Computed values

| Formula | Space group | observed | Functional | E_f [eV/atom] |
|---|---|---|---|---|
| rhombohedral magnesium sulfide MgS | #160 | MgS (Fm-3m): formation enthalpy = -347 kJ/mol (298 K) | HSE06+D3 | -1.7 |
| tetragonal tungsten iron osmium germanide W2FeOsGe2 | #115 | - | HSEsol | 0.1 |